{"formula": "SnCuHf", "sg": "P63mc", "case": "Ti_Hf center, 1 out of 12", "xc": "SevenNet-l3i5 (machine-learned potential)", "substitution energy [eV]": 0.20}
{"formula": "InRu2Y3", "sg": "P4/mmm", "case": "Pb_In center, 1 out of 4", "xc": "HSE", "substitution energy [eV]": 0.02}
{"formula": "Sr4YSe5", "sg": "I4/m", "case": "Te substituting for Se (next to 4 Sr and 2 Y), 1 in 15", "xc": "GGA-PBEsol", "substitution energy [eV]": 0.86}
{"formula": "HfPtGe", "sg": "Pnma", "case": "Sn substituting for Ge, 1 in 8", "xc": "GGA-PBEsol", "substitution energy [eV]": 1.08}
{"formula": "MgBeSi2As4", "sg": "I-4", "case": "In substituting for Si (site 2 of 2), 1 in 10", "xc": "GGA-PBEsol", "substitution energy [eV]": 0.38}
{"formula": "Al10Cu2Pt3", "sg": "I4/mmm", "case": "Zn_Cu center, 1 out of 4", "xc": "r²SCAN", "substitution energy [eV]": 0.49}
{"formula": "TiHf3S8", "sg": "R-3m", "case": "Nb_Hf center, 1 out of 12", "xc": "r²SCAN+D3(BJ)", "remark": "doubtful", "substitution energy [eV]": 2.20}
{"formula": "CsH2I", "sg": "Pmmn", "case": "Te substituting for I, 1 in 8", "xc": "GGA-PBEsol", "substitution energy [eV]": 2.80}
{"formula": "TiMnAgS4", "sg": "Imma", "case": "In_Ti center, 1 out of 4", "xc": "TM", "remark": "doubtful: it includes the strain energy of another functional's geometry", "substitution energy [eV]": 2.42}
{"formula": "Sn6GaIn8", "sg": "R-3", "case": "Si_In center (13-fold site), 1 out of 16", "xc": "PET-OMAD-S (machine-learned potential)", "substitution energy [eV]": 0.73}
{"formula": "Zn5HgSe3Te3", "sg": "P3m1", "case": "S_Se center (site 2 of 3), 1 out of 12", "xc": "SOGGA", "substitution energy [eV]": -0.08}
{"formula": "CuAu-type IrNb", "case": "Li_Ir center, 1 out of 16", "xc": "rMS-RPBEl", "remark": "doubtful: it includes the strain energy of another functional's geometry", "substitution energy [eV]": 1.82}
{"formula": "rutile SnO2", "sg": "P42/mnm", "case": "Se substituting for Sn, 1 in 8", "xc": "SevenNet-0 (machine-learned potential)", "substitution energy [eV]": 4.44}
{"formula": "fluorite-type In2Pt", "case": "As_Pt center, 1 out of 8", "xc": "PET-OMAD-S (machine-learned potential)", "substitution energy [eV]": 1.04}
{"formula": "CdZn5S3Se3", "sg": "Cm", "case": "Li substituting for Zn (site 3 of 5), 1 in 15", "xc": "optPBE-vdW", "remark": "doubtful: it includes the strain energy of another functional's geometry", "substitution energy [eV]": 0.08}
{"formula": "ZrNbV4", "sg": "F-43m", "case": "Mo substituting for V, 1 in 16", "xc": "PET-OMat-S (machine-learned potential)", "substitution energy [eV]": -0.42}
{"formula": "In2CaAs2O7", "sg": "R32", "case": "Bi_As center, 1 out of 6", "xc": "GGA-PBEsol", "substitution energy [eV]": 0.06}
{"formula": "Zn3Hf3N", "sg": "Fd-3m", "case": "Co_Zn center (12-fold site), 1 out of 12", "xc": "r²SCAN", "substitution energy [eV]": 0.15}
{"formula": "SnVHf10Sb4", "sg": "C2", "case": "W_Hf center (6-fold site), 1 out of 20", "xc": "optB86b-vdW", "remark": "doubtful: it includes the strain energy of another functional's geometry", "substitution energy [eV]": 1.09}
{"formula": "Al7Ag2Mg3", "sg": "R-3m", "case": "Sn_Al center (7-fold site), 1 out of 28", "xc": "SevenNet-0 (machine-learned potential)", "substitution energy [eV]": 0.43}
{"formula": "W2O3I4", "sg": "P-1", "case": "Se_I center (site 3 of 3), 1 out of 16", "xc": "optPBE-vdW", "remark": "doubtful: it includes the strain energy of another functional's geometry", "substitution energy [eV]": 0.68}
{"formula": "MgBi2O6", "sg": "P42/mnm", "case": "Au substituting for Bi, 1 in 8", "xc": "r²SCAN+rVV10", "substitution energy [eV]": 3.99}
{"formula": "B2 CuPd", "case": "Re_Pd center, 1 out of 16", "xc": "DFT-LDA", "remark": "doubtful: it includes the strain energy of another functional's geometry", "substitution energy [eV]": 1.87}
{"formula": "Al6Rh5Ru", "sg": "Immm", "case": "Ga_Al center (next to 6 Rh and 2 Ru), 1 out of 12", "xc": "HSE", "substitution energy [eV]": 0.85}